First-principles data

In₂PSb in Pmm2, orthorhombic by DFT-PBE -> a-axis length 4.459 Å, lattice parameter b 4.460 Å, length of lattice vector c 25.14 Å
Pb₂HfTiO₆ in I4/m, tetragonal by DFT-PBE -> density 9.199 g/cm3, mean NN distance 2.137 Å, a-axis length 5.710 Å, length of lattice vector c 8.159 Å, average distance between Pb and its 12 nearest neighbours 2.870 Å
Si3C2Ge in I-4m2, N substituting for C, 10% N by DFT-PBEsol -> DOS within ~0.4 eV of EF 0.238 states/eV per atom
WCrN2 in I4mm, (110) surface, 3.9 Å film by SevenNet-l3i5 (machine-learned potential) -> γ_surf 1.59 J/m^2
IrPt₂PdSi₄ in Pm, monoclinic, Al_{Si} (site 4 of 4), 25% Al doping by DFT-PBEsol -> DOS within ~0.4 eV of EF 0.243 states/eV per atom
KHg₂ in Imma, orthorhombic, Sr_{K}, on 1 of 8 sublattice sites by DFT-PBEsol -> ΔE_sub -0.69 eV
SnGe7Si4 in P3m1 by DFT-PBE -> calculated energy gap between occupied and unoccupied states 0.000 eV
cubic TiP₂O₇ in Pa-3, cubic, Ge_{P}, on 1 of 8 sublattice sites by DFT-PBEsol -> net spin magnetic moment per cell 1 Bohr magnetons, maximum spin magnetic moment on a single atom 0.055 Bohr magnetons